{"compound": "ZnSnSe2", "space_group": "Pmmn, #59", "system": "point defect V_Se^{0} (4-fold site), 32-atom cell, from the pure elements", "method": "vdW-DF-C09", "remark": "doubtful: it includes the strain energy of another functional's geometry", "defect formation enthalpy ΔH_f [eV]": 2.99}
{"compound": "In2CuAu8", "space_group": "Immm, #71", "system": "point defect Cu_i^{0}, 33-atom cell, from the pure elements", "method": "GGA-PBEsol", "defect formation enthalpy ΔH_f [eV]": 0.17}